Calculated properties

DFT-r2SCAN predicts that CsCl-type ScCu (remark: without LO-TO splitting) has a highest optical phonon frequency at Γ of 191 cm-1. rVV10 predicts that C17H10N5O8Se4 (P-1) (remark: without LO-TO splitting) has a highest optical phonon frequency at Γ of 3222 cm-1. DFT-PBEsol predicts that YbPt3B2 (P6/mmm, hexagonal) (remark: without LO-TO splitting) has a highest optical phonon frequency at Γ of 601 cm-1. MACE-MPA-0 (machine-learned potential) gives V7Co (Pm-3, cubic) (remark: without LO-TO splitting) a highest optical phonon frequency at Γ of 193 cm-1. MACE-MPA-0 (machine-learned potential) predicts that Pb2RuBiO6 (Fm-3m) (remark: without LO-TO splitting) has a highest optical phonon frequency at Γ of 636 cm-1. rVV10 gives C4H6I2N2Zn (Cmcm, orthorhombic) (at 2 gigapascals) (remark: without LO-TO splitting) a highest optical phonon frequency at Γ of 3092 cm-1. DFT-PBEsol gives Ti6Ga2O (Fm-3m, cubic) (remark: without LO-TO splitting) a highest optical phonon frequency at Γ of 517 cm-1. PET-OMAD-S (machine-learned potential) gives BaIr2Ga5 (Immm) (remark: without LO-TO splitting) a highest optical phonon frequency at Γ of 323 cm-1.